* Al4Ga2S3Se9Tl6 (space group Cm, No. 8): PBE+D4 (remark: doubtful: it includes the strain energy of another functional's geometry) energy of mixing from Tl2Ga2SSe3 and Tl2Al2SSe3 in the P3m1 structure -5.419 meV/atom